Simulation summary

| Formula | Space group | Case | Theory | Remark | Result |
|---|---|---|---|---|---|
| PdAg2GaF6 | P-1 | - | r2SCAN+SOC | doubtful: the average over energy may be far from the value at the Fermi level itself, and can even change the other way | DOS within ~0.4 eV of EF 0.272 states/eV per atom |
| Hf2Co6B | P4/mmm | Zr substituting for Hf, 1 in 8 | r2SCAN+rVV10 | - | DOS within ~0.4 eV of EF 0.500 states/eV per atom; spin polarisation of the electronic states near the Fermi level -70.07 %; total magnetization of the cell 11.84 μB; highest spin moment of any atom 0.887 μB |
| Ti8C3N4 | C2/m, monoclinic | neutral Ti-site vacancy (V_Ti) (next to 3 C and 2 N), 30-atom host supercell | optB88-vdW | - | DOS within ~0.4 eV of EF 0.333 states/eV per atom |
| Co7Rh3 | P-6m2, hexagonal | Zn incorporated on the Co sublattice (Zn_Co) (site 3 of 4), 14.3% Zn substitution | AM05 | - | DOS within ~0.4 eV of EF 1.113 states/eV per atom; spin polarisation of the electronic states near the Fermi level -22.33 %; total magnetization of the cell 11.45 μB; highest spin moment of any atom 1.770 μB |
| NiAs-type PtSn | P63/mmc | As substituting for Sn, 1 in 24 | HSE | - | DOS within ~0.4 eV of EF 0.268 states/eV per atom |
| PdRuSc2 | P4/mmm, tetragonal | Nb incorporated on the Sc sublattice (Nb_Sc), 1 out of 16 | r²SCAN | - | DOS within ~0.4 eV of EF 0.405 states/eV per atom |
| Nb3Au2 | I4/mmm | Mo substituting for Nb (next to 2 Au and 12 Nb), 1 in 15 | TM | - | DOS within ~0.4 eV of EF 0.634 states/eV per atom |
| ordered Al0.5In0.5Sb | Amm2, orthorhombic | - | r²SCAN | doubtful: the cells may differ in a second way, such as a distortion that only some of them made, so their differences needn't come from the stated change | DOS within ~0.4 eV of EF 0.353 states/eV per atom |
| AlB2-type zirconium diboride | - | Au incorporated on the Zr sublattice (Au_Zr), 1 out of 8 | BLYP | - | DOS within ~0.4 eV of EF 0.167 states/eV per atom |
| La8Ge3Se5 | R-3m | Cl substituting for Se (site 1 of 3), 1 in 10 | GGA-PBEsol | - | DOS within ~0.4 eV of EF 0.373 states/eV per atom |
| ordered Zr0.5Ti0.5Te2 | P2/m, monoclinic | Bi incorporated on the Zr sublattice (Bi_Zr), 1 out of 4 | HSE03 | - | DOS within ~0.4 eV of EF 0.214 states/eV per atom |
| ordered Ta0.75Nb0.25Co3 | Cmmm, orthorhombic | - | OFR2 | - | DOS within ~0.4 eV of EF 0.932 states/eV per atom |
| ordered Hf0.5Zr0.5N | P-6m2, hexagonal | - | v2-sregTM | - | DOS within ~0.4 eV of EF 0.256 states/eV per atom |
| Ga5Mo | C2/c, monoclinic | Sn incorporated on the Ga sublattice (Sn_Ga) (10-fold site), 1 out of 30 | GGA-PBEsol | - | DOS within ~0.4 eV of EF 0.299 states/eV per atom |
| Rh3P2 | C222, orthorhombic | - | HISS | - | DOS within ~0.4 eV of EF 0.302 states/eV per atom |
| manganese(III) phosphate | Pnma, orthorhombic | Ti incorporated on the Mn sublattice (Ti_Mn), 12.5% Ti substitution | GGA-PBEsol | not the ground state | DOS within ~0.4 eV of EF 0.097 states/eV per atom; spin polarisation of the electronic states near the Fermi level 99.47 %; total magnetization of the cell 29 μB; highest spin moment of any atom 3.526 μB |
| Al2Cu4HfSr | P-6m2, hexagonal | Au incorporated on the Cu sublattice (Au_Cu) (7-fold site), 1 out of 16 | r2SCAN-L | - | DOS within ~0.4 eV of EF 0.461 states/eV per atom |
| Bi2Sn8As3P | Pm, monoclinic | - | HSE | - | DOS within ~0.4 eV of EF 0.326 states/eV per atom |
| ordered Zr0.75Ti0.25Rh | P4/mmm, tetragonal | Na incorporated on the Zr sublattice (Na_Zr) (12-fold site), 1 out of 12 | HSE | - | DOS within ~0.4 eV of EF 0.697 states/eV per atom |
| CrWNb2C2 | P4mm, tetragonal | neutral C-site vacancy (V_C) (next to 1 Cr and 5 Nb), 24-atom host supercell | HSE | - | DOS within ~0.4 eV of EF 0.361 states/eV per atom |
| Ni3Pt2Co3 | P-4m2, tetragonal | neutral Pt on the Co site (Pt_Co) (next to 2 Co, 6 Ni and 4 Pt), 32-atom host supercell | MGGAC | - | DOS within ~0.4 eV of EF 0.720 states/eV per atom; spin polarisation of the electronic states near the Fermi level -59.98 %; total magnetization of the cell 34.36 μB; highest spin moment of any atom 2.150 μB |
| dinickel boride | I4/mcm, tetragonal | - | HSE03 | - | DOS within ~0.4 eV of EF 0.408 states/eV per atom |
| FeRuCaP2 | I-4m2, tetragonal | neutral Ru on the P site (Ru_P), 25-atom host supercell | BLYP | - | DOS within ~0.4 eV of EF 0.642 states/eV per atom; spin polarisation of the electronic states near the Fermi level -9.59 %; total magnetization of the cell 2.275 μB; highest spin moment of any atom 1.011 μB |
| Pd2Si | P31m | Ni substituting for Pd (4-fold site), 1 in 18 | GGA-PBEsol | - | DOS within ~0.4 eV of EF 0.229 states/eV per atom |
| SnCo2Y2 | P2/m, monoclinic | - | GGA-PBEsol | - | DOS within ~0.4 eV of EF 0.888 states/eV per atom; spin polarisation of the electronic states near the Fermi level -20.45 %; highest spin moment of any atom 0.797 μB |
| Ni4La2GeSi3 | P-4m2, tetragonal | neutral Ge on the Si site (Ge_Si) (4-fold site), 30-atom host supercell | LDA | - | DOS within ~0.4 eV of EF 0.641 states/eV per atom |
| Pd2TeSe6 | P-31m, trigonal | Pb incorporated on the Pd sublattice (Pb_Pd), 1 out of 6 | HISS | - | DOS within ~0.4 eV of EF 0.251 states/eV per atom |
| Au4Pd2Ca | I4/mmm, tetragonal | - | LDA | - | DOS within ~0.4 eV of EF 0.398 states/eV per atom |
| Zn4NbTi | F-43m, cubic | - | MS2 | - | DOS within ~0.4 eV of EF 0.966 states/eV per atom |
| MoHf5N6 | P-6m2, hexagonal | neutral Hf-site vacancy (V_Hf) (site 3 of 3), 48-atom host supercell | GGA-PBEsol | - | DOS within ~0.4 eV of EF 0.350 states/eV per atom |
| Pt4V3Ta | Fmm2, orthorhombic | - | HSE | - | DOS within ~0.4 eV of EF 0.608 states/eV per atom; energy of mixing ΔE_mix (reference states: VPt and TaPt, both in space group Pmma) -19.46 meV atom⁻¹ |
| L10 VIr | P4/mmm | Pt substituting for Ir, 1 in 16 | HSE | doubtful: the cells may differ in a second way, such as a distortion that only some of them made, so their differences needn't come from the stated change | DOS within ~0.4 eV of EF 0.605 states/eV per atom |